Computed values

Al7GaC2O8 [Cm]
functional: HSE
remark: doubtful: it includes the strain energy of another functional's geometry
mixing energy relative to Al4CO4 and Ga4CO4 in the Cmc21 structure: 0.723 meV/atom